Relaxed structures from a DFT study of Ti(NMe2)4 adsorbed on chlorinated rutile TiO2(110), with 2.6 terminal Cl and 2.6 bridging Cl per nm²

They can include metastable forms and reference structures, such as a clean host or a free molecule. Learned potentials proposed many of the starting structures, and made any amorphous part.

A slab (C8Cl6H36N4O75Ti37), relaxed in r2SCAN+rVV10 with the first 54 atoms held:
166
Lattice="10.9719 0 0 3.3121 10.4601 0 0 0 35" pbc="T T F"
H 0.694 0.504 5
H 3.074 2.247 5
H 5.455 3.991 5
H 7.835 5.734 5
H 10.216 7.477 5
H 12.597 9.221 5
H 6.2 1.511 5.433
O 2.484 1.582 5.391
O 4.865 3.325 5.391
H 8.581 3.255 5.433
H 10.962 4.998 5.433
O 7.245 5.068 5.391
H 2.371 6.741 5.433
O 9.626 6.812 5.391
H 4.751 8.485 5.433
O 12.007 8.555 5.391
H 7.132 10.228 5.433
O 3.415 10.299 5.391
O 6.676 0.872 6.001
O 9.057 2.615 6.001
O 11.438 4.358 6.001
O 2.846 6.102 6.001
O 5.227 7.845 6.001
O 7.608 9.588 6.001
Ti 0 0 7.27
Ti 5.486 0 7.27
O 9.032 0.152 7.27
O 4.321 1.591 7.27
Ti 2.381 1.743 7.27
Ti 7.867 1.743 7.27
O 11.413 1.895 7.27
O 6.701 3.335 7.27
Ti 4.761 3.487 7.27
Ti 10.247 3.487 7.27
O 2.821 3.639 7.27
O 9.082 5.078 7.27
Ti 1.656 5.23 7.27
Ti 7.142 5.23 7.27
O 5.202 5.382 7.27
O 11.463 6.821 7.27
Ti 4.037 6.973 7.27
Ti 9.523 6.973 7.27
O 7.583 7.125 7.27
O 2.871 8.565 7.27
Ti 6.417 8.717 7.27
Ti 11.903 8.717 7.27
O 9.963 8.869 7.27
O 5.252 10.308 7.27
O 6.676 0.872 8.538
O 9.057 2.615 8.538
O 11.438 4.358 8.538
O 2.846 6.102 8.538
O 5.227 7.845 8.538
O 7.608 9.588 8.538
O 0.033 0.009 9.278
O 2.418 1.739 9.314
O 4.77 3.458 9.306
O 7.161 5.224 9.286
O 9.537 6.981 9.301
O 11.895 8.708 9.283
Ti 5.947 4.368 10.423
Ti 13.109 9.554 10.382
O 8.629 0.711 10.538
Ti 1.242 0.915 10.486
O 10.991 2.429 10.517
O 2.428 4.196 10.533
O 9.482 4.491 10.513
O 4.824 5.946 10.517
Ti 8.385 6.132 10.532
O 11.89 6.255 10.529
O 3.302 8.013 10.492
Ti 7.613 9.59 10.544
Ti 6.711 0.861 10.608
O 4.757 1.016 10.583
Ti 3.596 2.622 10.626
Ti 9.069 2.633 10.562
O 7.129 2.757 10.551
Ti 11.462 4.356 10.625
Ti 2.854 6.089 10.585
O 7.174 7.686 10.554
Ti 10.687 7.787 10.591
O 9.563 9.44 10.57
O 5.683 9.743 10.553
Ti 5.228 7.847 10.683
O 7.172 5.199 11.798
O 9.538 6.954 11.835
O 11.941 8.715 11.804
O 3.311 10.435 11.795
O 2.385 1.751 11.864
O 4.779 3.492 11.861
O 11.376 4.301 12.43
O 2.919 6.17 12.429
O 7.583 9.558 12.516
O 6.745 0.905 12.595
O 9.074 2.619 12.586
O 5.176 7.846 12.568
Ti 0.001 0.003 13.573
Ti 7.159 5.253 13.582
Ti 11.901 8.683 13.615
Ti 7.951 1.763 13.715
O 4.354 1.575 13.821
Ti 2.383 1.707 13.832
O 11.417 1.882 13.801
Ti 4.826 3.458 13.781
O 5.247 5.39 13.781
Ti 3.818 6.812 13.8
O 7.543 7.083 13.836
Ti 6.465 8.683 13.833
O 9.977 8.907 13.828
O 9.071 0.155 13.931
O 6.752 3.359 13.919
Ti 10.521 3.694 13.878
O 9.106 5.09 13.889
O 2.859 8.579 13.909
O 5.205 10.293 13.884
Ti 8.694 10.361 13.891
O 2.91 3.561 14.021
O 11.431 6.949 13.961
Ti 9.627 6.958 14.038
O 7.57 9.558 15.006
O 11.592 4.358 15.176
O 2.89 6.042 15.222
Cl 6.646 0.818 15.686
Cl 9.164 2.659 15.671
Ti 2.341 4.427 15.716
Cl 5.226 7.801 15.672
H 11.647 8.68 16.055
Cl 2.169 1.805 16.238
Cl 4.765 3.816 16.245
Cl 9.365 7.029 16.293
H 13.286 7.984 16.257
C 12.543 8.646 16.707
H 12.956 9.666 16.739
H 10.836 5.153 17.498
H 11.205 3.432 17.65
N 1.935 4.712 17.808
C 11.459 4.429 18.022
N 12.159 8.187 18.02
H 5.187 9 18.107
H 10.263 9.095 18.09
H 5.854 6.615 18.22
H 3.519 9.436 18.527
H 2.333 2.796 18.64
H 3.738 3.845 18.551
Ti 2.22 6.721 18.604
C 2.67 3.831 18.748
N 3.97 7.396 18.748
C 11.205 9.073 18.651
H 11.597 10.099 18.674
C 4.357 8.794 18.793
H 4.792 5.476 19.049
C 5.098 6.522 19.009
H 11.232 4.448 19.091
H 11.004 8.758 19.673
H 2.483 4.14 19.784
H 4.687 9.061 19.807
H 10.636 6.43 19.888
H 5.574 6.774 19.968
N 12.675 6.552 20.42
C 11.277 6.386 20.77
H 11.099 5.425 21.275
H 3.584 6.75 21.32
H 10.953 7.181 21.457
C 2.539 6.623 21.598
H 2.449 5.709 22.203
H 13.22 7.466 22.24

A slab (C8Cl6H36N4O75Ti37), relaxed in r2SCAN+rVV10 with the first 54 atoms held:
166
Lattice="10.9719 0 0 3.3121 10.4601 0 0 0 35" pbc="T T F"
H 0.694 0.504 5
H 3.074 2.247 5
H 5.455 3.991 5
H 7.835 5.734 5
H 10.216 7.477 5
H 12.597 9.221 5
H 6.2 1.511 5.433
O 2.484 1.582 5.391
O 4.865 3.325 5.391
H 8.581 3.255 5.433
H 10.962 4.998 5.433
O 7.245 5.068 5.391
H 2.371 6.741 5.433
O 9.626 6.812 5.391
H 4.751 8.485 5.433
O 12.007 8.555 5.391
H 7.132 10.228 5.433
O 3.415 10.299 5.391
O 6.676 0.872 6.001
O 9.057 2.615 6.001
O 11.438 4.358 6.001
O 2.846 6.102 6.001
O 5.227 7.845 6.001
O 7.608 9.588 6.001
Ti 0 0 7.27
Ti 5.486 0 7.27
O 9.032 0.152 7.27
O 4.321 1.591 7.27
Ti 2.381 1.743 7.27
Ti 7.867 1.743 7.27
O 11.413 1.895 7.27
O 6.701 3.335 7.27
Ti 4.761 3.487 7.27
Ti 10.247 3.487 7.27
O 2.821 3.639 7.27
O 9.082 5.078 7.27
Ti 1.656 5.23 7.27
Ti 7.142 5.23 7.27
O 5.202 5.382 7.27
O 11.463 6.821 7.27
Ti 4.037 6.973 7.27
Ti 9.523 6.973 7.27
O 7.583 7.125 7.27
O 2.871 8.565 7.27
Ti 6.417 8.717 7.27
Ti 11.903 8.717 7.27
O 9.963 8.869 7.27
O 5.252 10.308 7.27
O 6.676 0.872 8.538
O 9.057 2.615 8.538
O 11.438 4.358 8.538
O 2.846 6.102 8.538
O 5.227 7.845 8.538
O 7.608 9.588 8.538
O 0.033 0.002 9.278
O 2.416 1.743 9.312
O 4.76 3.453 9.303
O 7.164 5.217 9.283
O 9.547 6.969 9.294
O 11.909 8.703 9.285
Ti 5.911 4.31 10.441
Ti 13.113 9.576 10.369
O 8.63 0.709 10.529
Ti 1.291 0.925 10.499
O 11 2.453 10.539
Ti 9.071 2.62 10.536
O 7.139 2.751 10.55
O 2.417 4.202 10.544
O 9.504 4.489 10.547
O 4.801 5.946 10.526
Ti 2.857 6.094 10.543
Ti 8.358 6.118 10.485
O 11.893 6.248 10.535
O 7.181 7.687 10.533
O 3.297 7.993 10.532
O 9.566 9.437 10.543
Ti 7.611 9.592 10.515
O 5.688 9.733 10.543
Ti 6.698 0.848 10.559
O 4.766 1.01 10.576
Ti 11.462 4.345 10.582
Ti 5.234 7.833 10.63
Ti 10.672 7.781 10.601
Ti 3.599 2.62 10.729
O 4.801 3.499 11.842
O 7.165 5.215 11.773
O 9.535 6.964 11.822
O 11.924 8.725 11.814
O 14.274 10.449 11.791
O 2.383 1.722 11.858
O 11.465 4.361 12.502
O 2.85 6.098 12.493
O 5.228 7.846 12.536
O 7.617 9.57 12.506
O 6.726 0.863 12.585
O 9.074 2.574 12.573
Ti 7.161 5.226 13.541
Ti 11.889 8.733 13.61
Ti 3.327 10.45 13.563
Ti 7.889 1.757 13.689
O 11.413 1.861 13.847
O 6.753 3.341 13.834
Ti 10.406 3.578 13.849
O 9.084 5.073 13.82
O 5.263 5.394 13.78
Ti 3.937 6.905 13.788
O 7.578 7.084 13.815
Ti 6.478 8.733 13.792
O 5.22 10.277 13.836
O 9.059 0.128 13.917
O 4.348 1.6 13.87
O 2.86 3.601 13.864
O 11.471 6.859 13.885
O 2.872 8.575 13.85
O 9.995 8.858 13.86
Ti 8.688 10.397 13.887
Ti 2.384 1.728 14.025
Ti 4.786 3.515 13.995
Ti 1.696 5.236 13.959
Ti 9.538 6.951 14.023
O 11.479 4.369 15.034
O 2.879 6.094 15.015
O 7.583 9.557 14.997
Cl 5.253 7.798 15.642
Cl 6.67 0.792 15.668
Cl 9.094 2.686 15.653
H 12.453 8.186 15.947
H 3.4 9.977 16.1
Cl 4.94 3.707 16.221
Cl 2.316 1.656 16.254
Cl 9.389 6.92 16.257
C 12.27 8.43 17.016
H 9.909 0.422 17.114
H 11.486 9.197 17.058
C 13.989 10.098 17.135
H 3.224 5.927 17.487
H 11.886 7.516 17.466
H 0.553 0.002 17.717
N 13.482 8.859 17.654
H 6.633 6.469 17.814
H 6.744 8.957 17.829
H 1.673 5.201 17.904
C 2.665 5.455 18.305
H 3.182 4.518 18.549
H 5.382 5.665 18.781
C 6.063 6.517 18.753
C 6.225 8.905 18.798
N 5.343 7.762 18.869
H 5.675 9.838 18.937
Ti 3.418 7.981 19.103
N 2.575 6.338 19.453
H 6.79 6.405 19.572
H 7 8.851 19.577
H 9.67 0.193 19.794
H 11.782 5.543 20.275
C 1.842 5.784 20.563
N 3.205 9.143 20.604
C 13.492 10.406 20.725
H 2.306 4.855 20.924
H 10.879 0.761 20.967
H 12.781 6.498 21.387
H 12.742 10.376 21.529
H 4.394 7.794 21.69
C 3.895 8.76 21.817
H 4.664 9.496 22.095
H 3.199 8.672 22.664

A slab (C8Cl6H36N4O75Ti37), relaxed in r2SCAN+rVV10 with the first 54 atoms held:
166
Lattice="10.9719 0 0 3.3121 10.4601 0 0 0 35" pbc="T T F"
H 0.694 0.504 5
H 3.074 2.247 5
H 5.455 3.991 5
H 7.835 5.734 5
H 10.216 7.477 5
H 12.597 9.221 5
H 6.2 1.511 5.433
O 2.484 1.582 5.391
O 4.865 3.325 5.391
H 8.581 3.255 5.433
H 10.962 4.998 5.433
O 7.245 5.068 5.391
H 2.371 6.741 5.433
O 9.626 6.812 5.391
H 4.751 8.485 5.433
O 12.007 8.555 5.391
H 7.132 10.228 5.433
O 3.415 10.299 5.391
O 6.676 0.872 6.001
O 9.057 2.615 6.001
O 11.438 4.358 6.001
O 2.846 6.102 6.001
O 5.227 7.845 6.001
O 7.608 9.588 6.001
Ti 0 0 7.27
Ti 5.486 0 7.27
O 9.032 0.152 7.27
O 4.321 1.591 7.27
Ti 2.381 1.743 7.27
Ti 7.867 1.743 7.27
O 11.413 1.895 7.27
O 6.701 3.335 7.27
Ti 4.761 3.487 7.27
Ti 10.247 3.487 7.27
O 2.821 3.639 7.27
O 9.082 5.078 7.27
Ti 1.656 5.23 7.27
Ti 7.142 5.23 7.27
O 5.202 5.382 7.27
O 11.463 6.821 7.27
Ti 4.037 6.973 7.27
Ti 9.523 6.973 7.27
O 7.583 7.125 7.27
O 2.871 8.565 7.27
Ti 6.417 8.717 7.27
Ti 11.903 8.717 7.27
O 9.963 8.869 7.27
O 5.252 10.308 7.27
O 6.676 0.872 8.538
O 9.057 2.615 8.538
O 11.438 4.358 8.538
O 2.846 6.102 8.538
O 5.227 7.845 8.538
O 7.608 9.588 8.538
O 0.031 0.002 9.277
O 2.414 1.743 9.309
O 4.759 3.454 9.3
O 7.164 5.218 9.28
O 9.548 6.972 9.292
O 11.909 8.703 9.283
Ti 5.907 4.31 10.442
Ti 13.109 9.576 10.374
O 8.629 0.709 10.53
Ti 1.29 0.923 10.497
O 11 2.453 10.539
Ti 9.071 2.62 10.538
O 7.137 2.752 10.545
O 2.419 4.204 10.545
O 9.504 4.49 10.544
O 4.8 5.947 10.529
Ti 2.858 6.097 10.547
Ti 8.361 6.115 10.478
O 11.895 6.248 10.533
O 7.18 7.687 10.536
O 3.297 7.993 10.531
O 9.565 9.436 10.545
Ti 7.611 9.588 10.518
O 5.688 9.732 10.542
Ti 6.695 0.85 10.561
O 4.763 1.008 10.573
Ti 11.465 4.345 10.581
Ti 5.234 7.835 10.643
Ti 10.677 7.785 10.607
Ti 3.599 2.618 10.73
O 4.799 3.5 11.839
O 7.161 5.217 11.768
O 9.537 6.962 11.822
O 11.928 8.72 11.815
O 3.308 10.442 11.79
O 2.383 1.721 11.857
O 11.472 4.367 12.498
O 2.85 6.108 12.501
O 5.221 7.85 12.545
O 7.609 9.571 12.509
O 6.714 0.867 12.576
O 9.072 2.582 12.562
Ti 7.162 5.223 13.535
Ti 11.897 8.726 13.625
Ti 3.334 10.445 13.562
Ti 7.894 1.749 13.679
O 11.412 1.862 13.843
O 6.745 3.344 13.831
Ti 10.404 3.579 13.834
O 9.081 5.069 13.789
O 5.259 5.397 13.784
Ti 3.942 6.894 13.802
O 7.576 7.085 13.807
Ti 6.481 8.735 13.809
O 5.22 10.275 13.839
O 9.053 0.145 13.876
O 4.348 1.602 13.873
O 2.857 3.6 13.87
O 11.476 6.864 13.897
O 2.866 8.585 13.888
O 9.988 8.854 13.852
Ti 8.69 10.399 13.877
Ti 2.382 1.732 14.03
Ti 4.792 3.511 14.009
Ti 1.696 5.233 13.967
Ti 9.535 6.951 14.003
O 11.47 4.367 15.029
O 2.881 6.092 15.024
O 7.592 9.56 15
Cl 9.082 2.698 15.631
Cl 6.686 0.788 15.653
Cl 5.271 7.79 15.67
H 11.792 8.924 15.917
H 10.436 0.28 16.122
Cl 4.923 3.715 16.23
Cl 9.371 6.833 16.234
Cl 2.317 1.621 16.255
H 13.132 7.974 16.63
C 12.279 8.618 16.883
H 3.736 9.669 17.162
C 13.866 10.374 17.162
H 11.525 8.016 17.388
H 8.574 9.7 17.553
N 12.655 9.766 17.641
H 10.825 0.786 17.755
H 5.243 1.65 18.262
H 8.397 2.301 18.32
H 9.625 8.585 18.432
C 9.015 9.487 18.536
H 10.01 2.874 18.753
N 6.492 0.136 19.031
C 5.699 1.33 19.21
C 9.058 2.515 19.168
H 8.192 9.249 19.225
Ti 11.669 10.288 19.269
H 6.309 2.148 19.592
H 8.603 3.337 19.738
H 4.881 1.153 19.922
N 9.236 1.332 19.987
H 2.968 8.885 20.083
H 2.309 7.249 20.229
N 11.873 8.811 20.46
C 13.209 8.274 20.62
H 11.107 1.854 20.803
H 10.845 7 20.805
H 9.889 8.481 21.029
C 10.104 1.536 21.12
C 10.877 8.04 21.162
H 10.198 0.613 21.693
H 13.504 8.247 21.679
H 9.71 2.314 21.788
H 11.091 8.005 22.24

A slab (C8Cl6H36N4O75Ti37), relaxed in r2SCAN+rVV10 with the first 54 atoms held:
166
Lattice="10.9719 0 0 3.3121 10.4601 0 0 0 35" pbc="T T F"
H 0.694 0.504 5
H 3.074 2.247 5
H 5.455 3.991 5
H 7.835 5.734 5
H 10.216 7.477 5
H 12.597 9.221 5
H 6.2 1.511 5.433
O 2.484 1.582 5.391
O 4.865 3.325 5.391
H 8.581 3.255 5.433
H 10.962 4.998 5.433
O 7.245 5.068 5.391
H 2.371 6.741 5.433
O 9.626 6.812 5.391
H 4.751 8.485 5.433
O 12.007 8.555 5.391
H 7.132 10.228 5.433
O 3.415 10.299 5.391
O 6.676 0.872 6.001
O 9.057 2.615 6.001
O 11.438 4.358 6.001
O 2.846 6.102 6.001
O 5.227 7.845 6.001
O 7.608 9.588 6.001
Ti 0 0 7.27
Ti 5.486 0 7.27
O 9.032 0.152 7.27
O 4.321 1.591 7.27
Ti 2.381 1.743 7.27
Ti 7.867 1.743 7.27
O 11.413 1.895 7.27
O 6.701 3.335 7.27
Ti 4.761 3.487 7.27
Ti 10.247 3.487 7.27
O 2.821 3.639 7.27
O 9.082 5.078 7.27
Ti 1.656 5.23 7.27
Ti 7.142 5.23 7.27
O 5.202 5.382 7.27
O 11.463 6.821 7.27
Ti 4.037 6.973 7.27
Ti 9.523 6.973 7.27
O 7.583 7.125 7.27
O 2.871 8.565 7.27
Ti 6.417 8.717 7.27
Ti 11.903 8.717 7.27
O 9.963 8.869 7.27
O 5.252 10.308 7.27
O 6.676 0.872 8.538
O 9.057 2.615 8.538
O 11.438 4.358 8.538
O 2.846 6.102 8.538
O 5.227 7.845 8.538
O 7.608 9.588 8.538
O 0.03 0.009 9.279
O 2.415 1.74 9.312
O 4.771 3.46 9.303
O 7.163 5.226 9.287
O 9.537 6.981 9.301
O 11.895 8.71 9.283
Ti 5.95 4.375 10.421
Ti 13.108 9.554 10.383
O 8.628 0.711 10.541
Ti 1.236 0.916 10.486
O 10.991 2.429 10.521
O 2.427 4.196 10.537
O 9.482 4.491 10.513
O 4.824 5.947 10.52
Ti 8.389 6.134 10.541
O 11.891 6.254 10.528
O 3.303 8.014 10.49
Ti 7.607 9.586 10.544
Ti 6.707 0.858 10.608
O 4.756 1.018 10.581
Ti 3.599 2.622 10.612
Ti 9.063 2.632 10.56
O 7.129 2.759 10.55
Ti 11.46 4.356 10.627
Ti 2.851 6.089 10.59
O 7.174 7.687 10.557
Ti 10.682 7.785 10.591
O 9.563 9.44 10.572
O 5.682 9.743 10.552
Ti 5.224 7.846 10.689
O 7.173 5.203 11.801
O 9.543 6.953 11.835
O 11.943 8.706 11.807
O 3.309 10.432 11.8
O 2.385 1.747 11.857
O 4.778 3.495 11.852
O 11.371 4.309 12.434
O 2.92 6.185 12.432
O 7.576 9.558 12.516
O 6.742 0.907 12.593
O 9.071 2.624 12.588
O 5.175 7.849 12.572
Ti 10.969 0.01 13.58
Ti 7.162 5.259 13.587
Ti 11.893 8.7 13.61
Ti 7.943 1.773 13.714
O 4.354 1.577 13.811
Ti 2.392 1.702 13.807
O 11.41 1.882 13.797
Ti 4.821 3.474 13.765
O 5.251 5.393 13.786
Ti 3.804 6.826 13.818
Ti 6.461 8.684 13.839
O 9.967 8.909 13.82
O 9.061 0.156 13.934
O 6.748 3.361 13.913
Ti 10.518 3.694 13.88
O 9.109 5.102 13.904
O 7.542 7.088 13.854
O 2.842 8.583 13.943
O 5.198 10.292 13.88
Ti 8.687 10.366 13.886
O 2.901 3.553 13.998
O 11.435 6.973 14.024
Ti 9.63 6.969 14.088
O 7.564 9.569 15.006
O 11.583 4.347 15.192
O 2.919 5.989 15.207
Cl 6.646 0.809 15.687
Cl 9.151 2.663 15.67
Ti 2.339 4.392 15.712
Cl 5.213 7.83 15.688
Cl 2.166 1.806 16.219
Cl 4.765 3.764 16.224
Cl 9.362 7.055 16.328
H 11.876 6.457 17.071
H 10.855 4.262 17.454
H 2.562 6.764 17.621
N 1.94 4.727 17.798
H 4.917 5.878 17.82
C 12.63 6.192 17.82
H 4.418 1.297 17.988
H 11.788 2.959 18.2
C 11.646 4.038 18.176
H 6.475 2.648 18.329
H 4.74 7.489 18.52
C 5.058 6.462 18.736
H 12.22 6.49 18.793
H 6.137 6.479 18.944
H 2.987 1.673 18.952
C 4.083 1.657 18.967
H 11.308 4.374 19.16
N 4.619 2.971 19.263
C 6.064 2.99 19.287
Ti 3.352 4.346 19.392
H 6.427 3.999 19.482
H 4.394 0.929 19.731
N 4.307 5.897 19.841
H 6.446 2.324 20.072
H 12.414 5.811 20.819
N 2.397 3.939 20.977
H 4.104 7.673 20.955
C 4.462 6.64 21.066
H 5.52 6.694 21.358
H 3.222 2.089 21.495
H 11.396 4.522 21.485
C 12.42 4.922 21.456
H 1.511 2.28 21.931
C 2.479 2.796 21.856
H 3.91 6.163 21.875
H 1.7 5.251 22.474
H 2.763 3.103 22.873

A slab (C8Cl6H36N4O75Ti37), relaxed in r2SCAN+rVV10 with the first 54 atoms held:
166
Lattice="10.9719 0 0 3.3121 10.4601 0 0 0 35" pbc="T T F"
H 0.694 0.504 5
H 3.074 2.247 5
H 5.455 3.991 5
H 7.835 5.734 5
H 10.216 7.477 5
H 12.597 9.221 5
H 6.2 1.511 5.433
O 2.484 1.582 5.391
O 4.865 3.325 5.391
H 8.581 3.255 5.433
H 10.962 4.998 5.433
O 7.245 5.068 5.391
H 2.371 6.741 5.433
O 9.626 6.812 5.391
H 4.751 8.485 5.433
O 12.007 8.555 5.391
H 7.132 10.228 5.433
O 3.415 10.299 5.391
O 6.676 0.872 6.001
O 9.057 2.615 6.001
O 11.438 4.358 6.001
O 2.846 6.102 6.001
O 5.227 7.845 6.001
O 7.608 9.588 6.001
Ti 0 0 7.27
Ti 5.486 0 7.27
O 9.032 0.152 7.27
O 4.321 1.591 7.27
Ti 2.381 1.743 7.27
Ti 7.867 1.743 7.27
O 11.413 1.895 7.27
O 6.701 3.335 7.27
Ti 4.761 3.487 7.27
Ti 10.247 3.487 7.27
O 2.821 3.639 7.27
O 9.082 5.078 7.27
Ti 1.656 5.23 7.27
Ti 7.142 5.23 7.27
O 5.202 5.382 7.27
O 11.463 6.821 7.27
Ti 4.037 6.973 7.27
Ti 9.523 6.973 7.27
O 7.583 7.125 7.27
O 2.871 8.565 7.27
Ti 6.417 8.717 7.27
Ti 11.903 8.717 7.27
O 9.963 8.869 7.27
O 5.252 10.308 7.27
O 6.676 0.872 8.538
O 9.057 2.615 8.538
O 11.438 4.358 8.538
O 2.846 6.102 8.538
O 5.227 7.845 8.538
O 7.608 9.588 8.538
O 0.035 0.003 9.28
O 2.417 1.744 9.317
O 4.759 3.452 9.308
O 7.163 5.218 9.288
O 9.546 6.969 9.298
O 11.906 8.7 9.288
Ti 5.91 4.31 10.441
Ti 13.112 9.577 10.365
O 8.629 0.709 10.529
Ti 1.292 0.925 10.498
O 11 2.453 10.541
Ti 9.071 2.619 10.528
O 2.417 4.202 10.547
O 9.503 4.489 10.548
O 4.8 5.946 10.528
Ti 2.856 6.095 10.534
Ti 8.357 6.115 10.488
O 11.893 6.248 10.535
O 7.181 7.687 10.535
O 3.297 7.993 10.531
O 9.565 9.436 10.545
Ti 7.611 9.591 10.507
O 5.688 9.732 10.544
Ti 6.697 0.849 10.552
O 4.765 1.009 10.578
O 7.138 2.751 10.551
Ti 11.462 4.345 10.576
Ti 5.234 7.833 10.622
Ti 10.669 7.78 10.599
Ti 3.599 2.62 10.731
O 4.801 3.499 11.848
O 7.165 5.214 11.777
O 9.536 6.963 11.828
O 11.925 8.726 11.813
O 14.272 10.446 11.79
O 2.383 1.721 11.862
O 11.463 4.362 12.503
O 2.847 6.1 12.493
O 5.225 7.846 12.537
O 7.616 9.57 12.507
O 6.726 0.864 12.588
O 9.073 2.574 12.575
Ti 7.16 5.224 13.544
Ti 11.89 8.734 13.603
Ti 3.327 10.45 13.558
Ti 7.889 1.756 13.688
O 11.413 1.86 13.845
O 6.752 3.341 13.84
Ti 10.405 3.578 13.845
O 9.083 5.074 13.827
O 5.262 5.394 13.782
Ti 3.935 6.902 13.78
O 7.578 7.084 13.818
Ti 6.479 8.733 13.784
O 5.218 10.276 13.838
O 9.06 0.127 13.921
O 4.347 1.6 13.874
O 2.859 3.6 13.867
O 11.473 6.863 13.892
O 2.868 8.577 13.86
O 9.994 8.859 13.859
Ti 8.688 10.395 13.888
Ti 2.383 1.727 14.022
Ti 4.785 3.513 13.992
Ti 1.695 5.234 13.959
Ti 9.538 6.953 14.018
O 11.478 4.369 15.035
O 2.88 6.093 15.014
O 7.581 9.556 14.996
Cl 5.25 7.798 15.643
Cl 6.67 0.787 15.672
Cl 9.1 2.677 15.656
H 12.509 8.152 16.001
Cl 4.937 3.707 16.224
H 3.428 9.957 16.178
Cl 2.308 1.651 16.257
Cl 9.393 6.931 16.261
C 12.301 8.413 17.057
H 11.534 9.197 17.073
H 9.969 0.411 17.219
C 14.033 10.072 17.215
H 3.177 5.927 17.483
H 11.887 7.516 17.515
N 13.506 8.832 17.722
H 6.627 6.381 17.76
H 6.801 8.853 17.796
H 3.924 10.41 17.794
H 12.6 5.216 17.934
C 2.636 5.443 18.307
H 3.146 4.493 18.51
H 5.376 5.595 18.742
C 6.077 6.429 18.71
C 6.298 8.812 18.773
N 5.393 7.69 18.853
H 5.772 9.756 18.925
Ti 3.45 7.933 19.135
N 2.599 6.296 19.483
H 6.819 6.294 19.512
H 7.085 8.734 19.537
H 9.907 0.24 19.896
H 11.823 5.506 20.34
C 1.895 5.724 20.601
N 3.317 9.074 20.655
C 13.707 10.383 20.818
H 2.356 4.779 20.922
H 11.157 0.671 21.085
H 12.87 6.415 21.445
H 12.956 10.387 21.62
H 4.393 7.595 21.689
C 3.974 8.593 21.852
H 4.799 9.255 22.153
H 3.273 8.531 22.697
